Crystal & Symmetry & Case & Functional & Remark & Result \\
\hline
CdHg$_2$Se$_5$Zn$_2$ (11$\bar{2}$0) surface & R3m & 8.4 Å thick & DFT-HSE06 & - & calculated direct gap E$_g$,dir 1.891 eV \\
pyrite-type PdN2 & Pa-3 & neutral H interstitial, 48-atom cell, Pd-rich & DFT-PBEsol & - & ΔE$_f$ 1.35 eV \\
Au$_4$Cd$_4$Ti$_5$Zr$_3$ & Pm & - & PET-OMat-S (machine-learned potential) & - & transverse elastic wave velocity in the polycrystal 2.029 km s⁻¹; Debye temperature derived from elastic moduli 252.6 K \\
BaCr$_2$O$_8$Zn & R$\bar{3}$ & neutral zinc-site vacancy, 48-atom supercell & r²SCAN+rVV10 & - & total spin magnetic moment of the cell 2 μ_B; maximum site-projected spin moment 0.110 μ_B \\
MgO & Ibam & neutral oxygen-site vacancy (site 1 of 3), 48-atom supercell, Mg-rich conditions & PET-OMAD-S (machine-learned potential) & - & ΔE$_f$ 1.28 eV \\
HfTiMoCu & P4mm & - & MACE-MPA-0 (machine-learned potential) & - & incompressibility 127 GPa \\
FeLiO$_4$P & Cmcm & neutral phosphorus-on-lithium antisite, 28-atom cell, μ$_i$ = μ$_i$(pure element) & r²SCAN+rVV10 & doubtful: it includes the strain energy of another functional's geometry & ΔE$_f$ 7.44 eV \\
Ca$_2$Cu$_4$GeSi (10$\bar{1}$0) surface & P$\bar{3}$m1 & 7.1 Å thick & PET-OMAD-S (machine-learned potential) & - & surface energy 1.33 J/m² \\
CsF$_6$Os & R$\bar{3}$m & - & AM05 & - & net magnetization 0.38 μ_B/atom \\
rock-salt PoSr (001) surface & - & 16.9 Å thick & PBEsol+SOC & - & ionisation energy 3.72 eV \\
Al$_5$AsGa$_3$N$_7$ & Cm & neutral aluminum-site vacancy (site 5 of 5), 32-atom cell, μ$_i$ = μ$_i$(pure element) & mBEEF & doubtful: it includes the strain energy of another functional's geometry & ΔE$_f$ 7.13 eV \\
C$_2$CuN$_3$ & Cmcm & selenium-on-nitrogen substitution (next to 1 C), 1-in-24 replacement & MS0 & - & total spin magnetic moment of the cell 1 μ_B; maximum site-projected spin moment 0.320 μ_B \\
Ti2Ge & P4/nmm & (001) surface, 14.2 Å film & r²SCAN+SOC & - & D(E) averaged from about 0.2 eV below to about 0.2 eV above E$_F$ 0.738 states/eV per atom \\
CsK$_2$O$_8$P$_2$Sc & P$\bar{3}$m1 & neutral hydrogen interstitial defect, 28-atom supercell & B3PW91 & doubtful & total spin magnetic moment of the cell 0.500 μ_B; maximum site-projected spin moment 0.414 μ_B \\
Ga$_5$In$_2$Sb$_7$ & I$\bar{4}$m2 & silicon-on-gallium substitution (site 1 of 3), 1-in-10 replacement & PET-MAD-S 1.6 (machine-learned potential) & - & energy of substitution 1.14 eV \\
ordered Sc$_3$Ga$_{0.25}$Al$_{0.75}$ & P4/mmm & neutral native scandium interstitial, 32-atom supercell & DFT-HSE06 & - & D(E) averaged from about 0.4 eV below to about 0.4 eV above E$_F$ 0.932 states/eV per atom \\